Calculated properties

Task: estimate the DFT-PBEsol result for Mg₄La₃Sc in P4/mmm, tetragonal.
Answer: elastic constant C33 50.31 GPa, elastic constant C44 40.70 GPa and Voigt-Reuss-Hill Poisson ratio ν_VRH 0.274

Q: What does DFT-PBEsol give for Sc₄HfRu in P4/mmm, tetragonal?
A: The elastic constant C33 is 96.22 GPa, the elastic constant C44 is 41.12 GPa, the Voigt-Reuss-Hill Poisson ratio ν_VRH is 0.290, the longitudinal sound velocity vl (polycrystalline) is 4.575 km s⁻¹, the transverse elastic wave velocity in the polycrystal is 2.487 km s⁻¹ and the Debye temperature derived from elastic moduli is 299.3 K.

Q: What does DFT-r2SCAN give for La₄In₂O in I4/mmm, tetragonal?
A: The elastic constant C33 is 74.28 GPa, the elastic constant C44 is 18.65 GPa, the Voigt-Reuss-Hill Poisson ratio ν_VRH is 0.299, the longitudinal sound velocity vl (polycrystalline) is 3.803 km s⁻¹, the transverse elastic wave velocity in the polycrystal is 2.038 km s⁻¹ and the Debye temperature derived from elastic moduli is 217.3 K.

Q: What does DFT-PBEsol give for CaRhSiN in P4/nmm, tetragonal?
A: The elastic constant C33 is 248.5 GPa, the elastic constant C44 is 67.87 GPa, the Voigt-Reuss-Hill Poisson ratio ν_VRH is 0.298, the longitudinal sound velocity vl (polycrystalline) is 6.417 km s⁻¹, the transverse elastic wave velocity in the polycrystal is 3.441 km s⁻¹ and the Debye temperature derived from elastic moduli is 459.7 K.

Q: What does DFT-PBEsol give for La₂Ni₂Ag in P4/mbm, tetragonal?
A: The elastic constant C33 is 112.9 GPa, the elastic constant C44 is 28.39 GPa, the Voigt-Reuss-Hill Poisson ratio ν_VRH is 0.362, the longitudinal sound velocity vl (polycrystalline) is 3.557 km s⁻¹, the transverse elastic wave velocity in the polycrystal is 1.654 km s⁻¹ and the Debye temperature derived from elastic moduli is 201.9 K.

Q: What does DFT-PBEsol give for NbV₄Mn₅ in P4/mmm, tetragonal?
A: The elastic constant C33 is 479.1 GPa, the elastic constant C44 is 84.35 GPa, the Voigt-Reuss-Hill Poisson ratio ν_VRH is 0.309, the longitudinal sound velocity vl (polycrystalline) is 7.136 km s⁻¹, the transverse elastic wave velocity in the polycrystal is 3.751 km s⁻¹ and the Debye temperature derived from elastic moduli is 546.6 K.

Task: estimate the HISS result for YScZnIn in P4₂/mmc, tetragonal.
Answer: elastic constant C33 89.87 GPa, elastic constant C44 68.38 GPa, Voigt-Reuss-Hill Poisson ratio ν_VRH 0.257, longitudinal sound velocity vl (polycrystalline) 4.647 km s⁻¹, transverse elastic wave velocity in the polycrystal 2.656 km s⁻¹ and Debye temperature derived from elastic moduli 310.0 K

Task: estimate the DFT-PBEsol result for ScZrS₃ in P6̄c2, hexagonal.
Answer: elastic constant C33 163.7 GPa, elastic constant C44 47.70 GPa, maximum phonon frequency at Γ (simulation cell) 358.5 1/cm, Voigt-Reuss-Hill Poisson ratio ν_VRH 0.174, longitudinal sound velocity vl (polycrystalline) 5.146 km s⁻¹ and transverse elastic wave velocity in the polycrystal 3.234 km s⁻¹

Q: What does DFT-PBEsol give for Ag₅Cu₂ in I4/mmm, tetragonal?
A: The elastic constant C33 is 146.4 GPa, the elastic constant C44 is 60.88 GPa, the Voigt-Reuss-Hill Poisson ratio ν_VRH is 0.368, the longitudinal sound velocity vl (polycrystalline) is 4.136 km s⁻¹, the transverse elastic wave velocity in the polycrystal is 1.892 km s⁻¹ and the Debye temperature derived from elastic moduli is 256.6 K.

Task: estimate the DFT-PBEsol result for Ir₃Zn₂ in R3̄m, rhombohedral.
Answer: elastic constant C33 449.8 GPa, elastic constant C44 72.51 GPa, Voigt-Reuss-Hill Poisson ratio ν_VRH 0.317, longitudinal sound velocity vl (polycrystalline) 4.880 km s⁻¹, transverse elastic wave velocity in the polycrystal 2.526 km s⁻¹ and Debye temperature derived from elastic moduli 351.4 K

Q: What does DFT-PBEsol give for Ba₂La₄As₃N₂ in I4/mmm, tetragonal?
A: The elastic constant C33 is 92.07 GPa, the elastic constant C44 is 18.79 GPa, the Voigt-Reuss-Hill Poisson ratio ν_VRH is 0.292, the longitudinal sound velocity vl (polycrystalline) is 3.999 km s⁻¹, the transverse elastic wave velocity in the polycrystal is 2.167 km s⁻¹ and the Debye temperature derived from elastic moduli is 239.1 K.

Task: estimate the DFT-PBEsol result for In₂Ga₄P₃Sb₃ in P3m1, trigonal.
Answer: elastic constant C33 122.0 GPa, elastic constant C44 27.30 GPa, Voigt-Reuss-Hill Poisson ratio ν_VRH 0.268 and theoretical Vickers hardness (Hv, empirical model) 4.835 GPa

Task: estimate the DFT-PBEsol result for NbMoRuC in P6̄m2, hexagonal.
Answer: elastic constant C33 495.4 GPa, elastic constant C44 86.28 GPa, Voigt-Reuss-Hill Poisson ratio ν_VRH 0.311, longitudinal sound velocity vl (polycrystalline) 6.752 km s⁻¹, transverse elastic wave velocity in the polycrystal 3.537 km s⁻¹ and Debye temperature derived from elastic moduli 500.1 K

Task: estimate the DFT-PBEsol result for Ta2Nb2V3C7 in R-3m.
Answer: elastic constant C33 543.2 GPa, elastic constant C44 243.9 GPa and Voigt-Reuss-Hill Poisson ratio ν_VRH 0.231

Q: What does DFT-PBEsol give for Zr6AuAg in I4/mmm?
A: The elastic constant C33 is 145.5 GPa, the elastic constant C44 is 71.46 GPa, the Voigt-Reuss-Hill Poisson ratio ν_VRH is 0.328, the longitudinal sound velocity vl (polycrystalline) is 4.541 km s⁻¹, the transverse elastic wave velocity in the polycrystal is 2.300 km s⁻¹ and the Debye temperature derived from elastic moduli is 279.1 K.

Task: estimate the DFT-PBEsol result for Mg₂RuIn in P6₃/mmc, hexagonal.
Answer: elastic constant C33 140.5 GPa, elastic constant C44 27.98 GPa, Voigt-Reuss-Hill Poisson ratio ν_VRH 0.338, longitudinal sound velocity vl (polycrystalline) 4.702 km s⁻¹, transverse elastic wave velocity in the polycrystal 2.325 km s⁻¹ and Debye temperature derived from elastic moduli 290.8 K